{"formula": "monoclinic Ga1 In1 Se2", "sg": "Pm, no. 6", "case": "atomically thin sheet, 2 ML", "xc": "PBE+D3(BJ)", "avg. NN distance rNN [Å]": 2.552, "out-of-plane distance between the outermost atoms [Å]": 13.44, "avg. interlayer spacing [Å]": 8.166}
{"formula": "tetragonal C1 Ge2 Si1", "sg": "P-4m2, no. 115", "case": "neutral Ge vacancy, supercell size: 32 atoms, reference: pure elements", "xc": "r2SCAN", "formation energy [eV]": 1.79}
{"formula": "tetragonal Ba2TiO4 (barium orthotitanate)", "sg": "I4/mmm, no. 139", "case": "(001) face, film thickness 20.2 Å", "xc": "PBE", "EA [eV]": 1.39}
{"formula": "YN", "sg": "Fm-3m", "case": "(001) surface, 12.1 Å film", "xc": "LDA", "ionization energy [eV]": 3.48}
{"formula": "alpha-chromium metal", "case": "(111) face, film thickness 6.5 Å", "experiment": "Cr (Im-3m): mean surface energy 2.3 J/m² (at the melting point)", "xc": "WC", "remark": "doubtful: it includes the strain energy of another functional's geometry", "surface energy σ [J/m2]": 3.88}
{"formula": "TiSe2 (titanium diselenide)", "case": "atomically thin sheet", "xc": "LDA+SOC", "remark": "doubtful", "electron work function [eV]": 5.59}
{"formula": "trigonal C3 Ge3 Si2", "sg": "P3m1, no. 156", "case": "neutral Ge-on-Si antisite (site 1 of 2), supercell size: 32 atoms, reference: pure elements", "xc": "PBE", "formation energy [eV]": 0.70}
{"formula": "rhombohedral Mg4 Se3 Te1", "sg": "R3m, no. 160", "xc": "PBE", "theoretical energy band gap [eV]": 1.52}